With GGA-PBEsol, we obtain for Co on the Al site at the Σ3 (112)[1-10] symmetric tilt GB in L1_2 Al3Sc (0.61 solute atoms/nm²) (remark: not checked against measurements) a segregation energy from the same sort of site in bulk Al3Sc (negative if bound) at the most stable site of -0.36 eV.